Simulation summary

DFT-r2SCAN gives an O atom (bonded to 1 Ga and 2 Zn; 3.20 Å from the defect) at interstitial H (charge -1; as H on metal; nearest metals Zn at 1.6 Å, Zn at 1.9 Å, Ga at 2.5 Å, Zn at 2.6 Å and Ga at 3.0 Å) in amorphous 1:1:2 indium-gallium-zinc oxide (remark: such values missed their lab check; a learned potential made the glass; usually not the lowest form at this charge) a NQCC C_Q for ¹⁷O of 4.06 MHz and an asymmetry parameter of the nuclear quadrupole interaction of 0.67.